Simulation summary

* aqueous [Hf(C2H4NO2)(OH)(H2O)4]²⁺, pentagonal bipyramidal, singlet, ligand bound by 1 O on N and 1 carbonyl O, protonated at amide N; ligand, in any protonation state: acetohydroxamate: ωB97M-V/SMD//B3LYP-D4 with no outer waters partial charge on Hf from IAO population analysis 1.74 e, intrinsic atomic orbital charge on the acetohydroxamate ligand -0.28 e, mean IAO fragment charge per aquo ligand 0.22 e, hydroxide ligand IAO charge -0.35 e, most positive IAO partial charge among the hydrogen atoms 0.450 e
* aqueous [Hf(C6H12NO3)(OH)(H2O)2], capped octahedral, singlet, ligand bound by 3 alcohol O and 1 amine N; ligand, in any protonation state: triethanolamine: ωB97M-V/SMD//B3LYP-D4 with no outer waters partial charge on Hf from IAO population analysis 1.63 e, intrinsic atomic orbital charge on the triethanolamine ligand -1.38 e, mean IAO fragment charge per aquo ligand 0.16 e, hydroxide ligand IAO charge -0.56 e, most positive IAO partial charge among the hydrogen atoms 0.430 e
* [Hf(H3SiO4)2(OH)3(H2O)]− in water, octahedral, singlet, ligand bound by 2 O, protonated at O ×6; ligand, in any protonation state: silicate: ωB97M-V/SMD//B3LYP-D4 with no outer waters partial charge on Hf from IAO population analysis 1.68 e, mean IAO partial charge per coordinated H3SiO4 -0.67 e, average intrinsic atomic orbital (IAO) charge per OH ligand -0.51 e, net IAO charge on the coordinated water molecule 0.19 e, most positive IAO partial charge among the hydrogen atoms 0.439 e